Simulation summary

Task: estimate the r2SCAN+rVV10 result for the Sc<sub>2</sub>RuAl<sub>3</sub> (11-20) surface (P6<sub>3</sub>/mmc).
Answer: work function 4.0 eV

Task: estimate the r2SCAN result for the InAsTe<sub>3</sub> (1 0 1) surface (P2<sub>1</sub>/m).
Answer: work function 4.7 eV

Task: estimate the r2SCAN result for the Sr<sub>8</sub>Ni (1 1 0) surface (Fm-3m).
Answer: work function 2.6 eV

Task: estimate the PBEsol result for the (112) surface of Nb5Ga3 (I4/mcm).
Answer: work function 3.9 eV

Q: What does r2SCAN give for the Ti<sub>3</sub>O<sub>2</sub> (10-11) surface (R-3c)?
A: The work function is 2.9 eV.

Q: What does r2SCAN give for the Fe<sub>2</sub>Co<sub>3</sub>Si (1 3 1) surface (Cmmm)?
A: The work function is 4.8 eV.

Q: What does r2SCAN give for the LuGe<sub>2</sub> (0 2 1) surface (Cmcm)?
A: The work function is 4.5 eV.

Task: estimate the r2SCAN result for the YNbN<sub>2</sub> (10-11) surface (P6<sub>3</sub>/mmc).
Answer: work function 3.1 eV

Task: estimate the r2SCAN result for the W (3 2 1) surface (Pm-3n).
Answer: work function 4.4 eV
In experiments on W (phase not stated), the work function is 4.5 eV ((321) face, 78 K, field emission).

Q: What does r2SCAN give for the Ti<sub>8</sub>C<sub>2</sub>N<sub>3</sub> (0 0 1) surface (C2/m)?
A: The work function is 4.8 eV.

Task: estimate the r2SCAN+rVV10 result for the (110) surface of ZrRhCu2 (I4/mmm).
Answer: work function 4.6 eV

Task: estimate the r2SCAN result for the (001) surface of CaAg2Ga (Pnma).
Answer: work function 3.4 eV

Q: What does r2SCAN give for the Zr<sub>5</sub>GaSn<sub>3</sub> (0001) surface (P6<sub>3</sub>/mcm)?
A: The work function is 3.5 eV.

Task: estimate the r2SCAN result for the MoB<sub>3</sub> (10-12) surface (R-3m).
Answer: work function 5.1 eV

Task: estimate the r2SCAN result for the hexagonal Laves phase MgCo<sub>2</sub> (10-12) surface.
Answer: work function 3.8 eV

Q: What does r2SCAN give for the Y<sub>3</sub>Te<sub>2</sub> (1 0 0) surface (Pnma)?
A: The work function is 3.4 eV.

Q: What does r2SCAN give for the LiTi<sub>3</sub>O<sub>6</sub> (1 0 -3) surface (C2/m)?
A: The work function is 3.2 eV.

Task: estimate the r2SCAN result for the Ca<sub>2</sub>Pt<sub>2</sub>Ag (1 0 1) surface (Immm).
Answer: work function 3.1 eV

Task: estimate the r2SCAN result for the (01-18) surface of Tm3Rh4Cd (R-3m).
Answer: work function 3.8 eV

Q: What does r2SCAN give for the GdCdSn (10-10) surface (P-62m)?
A: The work function is 3.4 eV.

Task: estimate the r2SCAN result for the Sc<sub>2</sub>O (3 1 1) surface (Fd-3m).
Answer: work function 3.2 eV

Q: What does r2SCAN give for the PuNi3-type YNi<sub>3</sub> (0001) surface?
A: The work function is 3.1 eV.

Task: estimate the r2SCAN+rVV10 result for the ZrPd<sub>2</sub> (1 1 2) surface (I4/mmm).
Answer: work function 4.0 eV

Q: What does r2SCAN give for the (110) surface of Bi2O2(BO3) (Cmc21)?
A: The work function is 5.2 eV.